Ta8W2Ru (space group C2/m) by r2SCAN → ΔH_f -0.17 eV per atom
Sr2CaTaO6 (space group C2/m) by r2SCAN → ΔH_f -3.04 eV per atom
Ba2YUS6 (space group P21/c) by r2SCAN+rVV10 → ΔH_f -2.23 eV per atom
La6IrPt3 (space group P21/c) by r2SCAN → ΔH_f -0.96 eV per atom
K2UPuO6 (space group Fm-3m) by r2SCAN+U → ΔH_f -3.01 eV per atom
Cs2PaU2S6 (space group C2/m) by r2SCAN+rVV10 → ΔH_f -1.81 eV per atom
TlV2SbO8 (space group Pnma) by r2SCAN → ΔH_f -2.07 eV per atom
Ca6Mg5Al (space group Immm) by r2SCAN → ΔH_f -0.11 eV per atom
Sn4SbAs2 (space group I-42m) by r2SCAN+rVV10 → ΔH_f 0.00 eV per atom
KLi2ScCl6 (space group R3) by r2SCAN → ΔH_f -2.24 eV per atom
Ta2NbRh9 (space group P4/mmm) by r2SCAN → ΔH_f -0.62 eV per atom
Na7O2I2Cl (space group I4/mmm) by r2SCAN → ΔH_f -1.53 eV per atom
PbTcF6 (space group C2/m) by r2SCAN → ΔH_f -2.51 eV per atom
Pd12CuBi3 (space group P4/mmm) by r2SCAN → ΔH_f -0.20 eV per atom
ZnCO3 (space group Pnma) by r2SCAN → ΔH_f -1.52 eV per atom; vs expt.: ZnCO3 (R-3c): formation enthalpy -818 kJ/mol, or -1.7 eV/atom (298 K)
C7H5Cl2FN2O3 (space group P-1) by r2SCAN+rVV10 → ΔH_f -0.50 eV per atom